Calculated properties

Within GGA-PBEsol, the band of the Hf-O stretch of OH bonded to three Hf (one mode per cell) at the reacting site after the step O-H* + HfCl4 → O-HfCl3* + HCl on hydroxylated monoclinic HfO2(001), with 7.6 bridging OH per nm² (1.1 nm² cell) (remark: such values missed their lab check in r2SCAN+rVV10; the product may have lower forms; less sure, as it couples to atoms that were held) is found to have a harmonic vibrational wavenumber ν̃ of 477 cm⁻¹. Within r2SCAN+rVV10, the band of the antisymmetric Ti-Cl stretch of Cl bonded to Ru and Ti (one mode per cell) at the reacting site before the step TiCl3* → TiCl2* + Cl* (earlier: TiCl4 dissociates at its bond to Cl) on clean Ru(0001) surface (cell covering 1.0 square nanometres) (remark: such values missed their lab check in r2SCAN+rVV10) is found to have a harmonic vibrational wavenumber ν̃ of 347 cm⁻¹. The band of the twist of CH2 bonded to C and N (mixed with the rock of CH3 bonded to C; the lower in wavenumber of 2 such; one mode per cell) at the reacting site before the step N-Hf(NH2)(NEtMe)2* + NH3 → N-Hf(NH2)2(NEtMe)* + HNEtMe (earlier: Hf(NEtMe)4 binds at N-H and loses NEtMe as HNEtMe, then NH3 replaces the grafted group's NEtMe with NH2, releasing HNEtMe) on (0001) face of beta-Si3N4 carrying 6.0 NH2 sites and 6.0 NH sites per nm² (cell covering 1.5 square nanometres) was studied in rev-vdW-DF2 (remark: such values missed their lab check in r2SCAN+rVV10), where its harmonic vibrational wavenumber ν̃ equals 1252 cm⁻¹. Within GGA-PBEsol, the band of the Si-B stretch of BH2 bonded to Ge and Si (one mode per cell) at the reacting site after the step BH3(g) → BH2* + H* (at the two atoms of one dimer (bare Si and bare Ge)) on otherwise H-terminated Si(001)-2×1 (cell covering 2.4 square nanometres) (remark: other bonds also changed, which the equation doesn't show; the product may have lower forms) is found to have a harmonic vibrational wavenumber ν̃ of 492 cm⁻¹. Within GGA-PBEsol, the band of the bend of OH bonded to two Al (the 2nd highest in wavenumber of 4 such; 2 modes per cell) at the reacting site after the step O-H* + MoF6 → O-MoF5* + HF on hydroxylated α-Al2O3(0001), with 15.3 bridging OH per nm² (1.4 nm² cell) (remark: such values missed their lab check in r2SCAN+rVV10; the product may have lower forms) is found to have an intensity-weighted average harmonic wavenumber of 824 cm⁻¹. The band of the antisymmetric C-H stretch of CH3 bonded to O (the higher in wavenumber of 2 such; 3 modes per cell) at the reacting site after the step O-H* + O-Hf(OMe)3* → (O)2Hf(OMe)2* + MeOH (earlier: Hf(OMe)4 monomer binds at O-H and loses OMe as MeOH) on amorphous SiO2 surface model (OH coverage = 4.1 nm⁻²) (cell covering 1.5 square nanometres) was studied in GGA-PBEsol (remark: such values missed their lab check in r2SCAN+rVV10; one small patch, and a learned potential made the glass; the product may have lower forms), where its intensity-weighted average harmonic wavenumber equals 2994 cm⁻¹. Within HSE06 at r2SCAN's lattice, aluminum on the yttrium site (Al_Y) in cubic Y2O3 in Ia-3 (charge 0, C2 symmetry, local vibrational mode: the only one found about its light atoms, mostly of atoms other than the defect's Al) (remark: its lab check passed, but had no case like this; may lie within the host's longitudinal optical band) is found to have an ω_harm of 631 cm⁻¹. Within r2SCAN+rVV10, the band of the in-plane vibration of H bonded to three Mo (mixed with the up-and-down vibration of H bonded to three Mo; the higher in wavenumber of 2 such; one mode per cell) at the reacting site after the step SiHMe3 → SiMe3* + H* on clean Mo(110) surface (cell covering 1.1 square nanometres) (remark: such values missed their lab check in r2SCAN+rVV10; the product may have lower forms) is found to have a harmonic vibrational wavenumber ν̃ of 835 cm⁻¹ and a harmonic wavenumber with deuterium substituted for hydrogen of 591 cm⁻¹.